Simulation summary

the dissociative attachment of a free electron to CrOBr$_3$ (gas phase, products CrBr$_3$⁻ and O) was studied in CCSD(T)//ωB97X-D3(BJ) (remark: not checked against measurements; a large triples correction), where its thermodynamic threshold energy at 0 K equals 0.66 eV.

Within r2SCAN with HSE06 band edges, interstitial H in cubic Sc2O3 in Ia-3 (with the pure elements as reservoirs) (remark: a lower state may be missing; not checked against measurements) is found to have a ΔH$_f$ (E$_F$ = E$_{VBM}$ + E$_g$/2) of 0.24 eV and a preferred defect charge q with the electron chemical potential at mid-gap of 1 e.